First-principles data

Calculations on Ga3AlAs2Sb2 in R3m (-2% uniaxial strain along [1-100]) with DFT-PBEsol yield an elastic strain energy of 2.424 meV/atom and a uniaxial stress (+ tensile, − compressive) of -1.615 GPa.

With MACE-MPA-0 (machine-learned potential), we obtain for ThCr2Si2-type SrCo2Si2 in I4/mmm (under biaxial strain of +0.5% in the (001) plane) an elastic strain energy of 0.328 meV/atom and an average of the two in-plane principal stresses (tension taken as positive) of 0.634 GPa.

With TPSS, we obtain for TiNH in F-43m (+4.5% shear deformation between [001] and [110]) an elastic strain energy of 1.007 meV/atom and a shearing stress of 1.422 GPa.

Calculations on Al2BP3 in I-4m2 (+4.5% shear deformation between [110] and [001]) with DFT-PBEsol yield an elastic strain energy of 7.446 meV/atom and a shearing stress of 3.081 GPa.

Calculations on ordered ZnSn0.5Si0.5O3 in R3 (under biaxial strain of +3.6% in the (11-20) plane) with DFT-PBEsol yield an elastic strain energy of 26.05 meV/atom and an average of the two in-plane principal stresses (tension taken as positive) of 11.15 GPa.

With DFT-PBEsol, we obtain for lithium hexafluorotitanate in P-31m (+2.25% shear deformation between [0001] and [1-100]) an elastic strain energy of 0.687 meV/atom and a shearing stress of 0.961 GPa.

Calculations on TiGeSi2O8 in Immm (+1.6% equibiaxial strain in (001), other strain components zero) with DFT (r2SCAN) yield an elastic strain energy of 11.23 meV/atom and an average of the two in-plane principal stresses (tension taken as positive) of 12.27 GPa.

Calculations on RhAl3S6 in R-3 (+0.8% uniaxial strain parallel to [0001]) with DFT-PBEsol yield an elastic strain energy of 0.330 meV/atom and a uniaxial stress (+ tensile, − compressive) of 0.776 GPa.

With DFT (r2SCAN), we obtain for Cs2LiTlCl6 in Fm-3m (+1.5% equibiaxial strain in (001), other strain components zero) an elastic strain energy of 1.930 meV/atom and an average of the two in-plane principal stresses (tension taken as positive) of 0.685 GPa.

With PET-OMat-S (machine-learned potential), we obtain for CaMg2P2 in P-3m1 (-3.6% uniaxial strain parallel to [0001]) an elastic strain energy of 7.570 meV/atom and a uniaxial stress (+ tensile, − compressive) of -3.020 GPa.

With PET-OMat-S (machine-learned potential), we obtain for ordered Sn0.25Si0.25Ge0.5 in P3m1 (under biaxial strain of +3% in the (0001) plane) an elastic strain energy of 17.93 meV/atom and an average of the two in-plane principal stresses (tension taken as positive) of 3.442 GPa.

With CHGNet 0.3.0 (machine-learned potential), we obtain for FeTaF6 in Fm-3m (-1% uniaxial strain parallel to [001]) an elastic strain energy of 0.357 meV/atom and a uniaxial stress (+ tensile, − compressive) of -0.772 GPa.